Computed values

Formula	Space group	System	Functional	Result
BiAuO2	R-3m	-	r²SCAN shifted to the HSE06 gap + SOC	calculated optical absorption onset relative to E_g 1.47 eV; optical absorption edge at 10 μm⁻¹ (direct transitions only) 3.04 eV; coefficient of direct absorption for 589 nm light 0.00 per μm; ideal solar conversion efficiency of a 0.5 micron thick PV cell without phonon-assisted absorption 4.7 %
Y₂Rh₁₂Sb₇	P3̄	-	r²SCAN	Y 4d partial density of states at the Fermi level per eV per Y atom 0.74; Rh 4d partial density of states at the Fermi level per eV per Rh atom 0.89; Sb 5s partial density of states at the Fermi level per eV per Sb atom 0.046; Sb 5p partial density of states at the Fermi level per eV per Sb atom 0.34
La₂Rh₃Ir₃B₄	P2/m	193Ir Mössbauer spectrum	r²SCAN	⟨δ⟩ relative to Ir metal 0.23 mm/s
SrY₂Ag₂Al₇	R3̄m	-	r²SCAN	ω_p 3.93 eV; rms band velocity at the Fermi level 5.32 ×10⁵ m/s; ρ·λ 18.4 ×10⁻¹⁶ Ω m²; lowest free-carrier plasma energy 3.37 eV; highest plasma frequency ω_p in any direction 4.18 eV; ρ × λ (best axis) 15.6 ×10⁻¹⁶ Ω m²
Ti₂VTe₄	C2/m	-	r²SCAN+rVV10	elastic tensor component C46 5.5 GPa
Ca₄YS₅	I4/mmm	-	r²SCAN	abs. cross section per particle volume (small sphere in water, 400–700 nm) 1.8 μm²/μm³; abs. cross section per particle volume (small sphere in water, 700–1350 nm) 24 μm²/μm³
Ba5Au	Cm	-	r²SCAN	ω_p 0.82 eV; rms band velocity at the Fermi level 1.84 ×10⁵ m/s; ρ·λ 149 ×10⁻¹⁶ Ω m²; lowest free-carrier plasma energy 0.57 eV; highest plasma frequency ω_p in any direction 1.00 eV; ρ × λ (best axis) 113 ×10⁻¹⁶ Ω m²
NaICl₂	R3̄m	-	r²SCAN+rVV10	formation energy relative to the convex hull 40 meV/atom; cohesive energy E_c 2.46 eV per atom; ρ_calc 2.98 g/cm^3; formation enthalpy with spin-orbit coupling -1.167 eV per atom
MgRuSi	Pnma	-	r²SCAN	interband part of Im ε(ω) at a photon energy of 3 eV 12; interband part of Im ε(ω) at a photon energy of 5 eV 8.0
Pd₂VAl	P4/mmm	-	r²SCAN	Neel temperature 542 K; mean-field transition temperature T_MF 798 K; paramagnetic Curie temperature θ_p -950 K; magnon bandwidth W 216 meV; fastest spin-wave speed 73 km s⁻¹; slowest spin-wave velocity v_sw 58 km s⁻¹
Mg8Au2In	C2/m	-	r²SCAN	spectral width of the hyperbolic regime 0.00 eV; absorptive part ε_2 of the interband dielectric function averaged from 800 to 2500 nm 57
α-Li₃BO₃	-	-	r²SCAN	average Bader volume of Li 2.9 Å^3; average Bader volume of B 1.5 Å^3; average Bader volume of O 16.6 Å^3
Y(TeO₃)F	P2₁/m	-	r²SCAN shifted to the HSE06 gap	static index of refraction (electronic only) 1.76; high-frequency relative permittivity 3.11; refractive index n (λ = 589 nm) 1.80; optical anisotropy Δn in the long-wavelength limit 0.171; birefringence value (Δn) at λ = 589 nm 0.187; V_d 34
CuZnTi(PO₄)₃	R3c	-	r²SCAN	average QTAIM charge of Cu 1.63 e; average QTAIM charge of Zn 1.48 e; average QTAIM charge of Ti 2.44 e; average QTAIM charge of P 3.90 e; average QTAIM charge of O -1.44 e
La₂Zn₇Ga	P4̄m2	-	r²SCAN	abs. cross section per particle volume (small sphere in water, 400–700 nm) 19 μm²/μm³; abs. cross section per particle volume (small sphere in water, 700–1350 nm) 5.8 μm²/μm³
Pr₇C₃Br₁₀	P1̄	-	r²SCAN+rVV10	Pr 5d electron count per atom (filled states) 1.9; occupied Pr 5d band center relative to the Fermi level -3.70 eV; C 2p electron count per atom (filled states) 3.1; occupied C 2p band center relative to the Fermi level -4.28 eV; Br 4p electron count per atom (filled states) 5.3; occupied Br 4p band center relative to the Fermi level -5.24 eV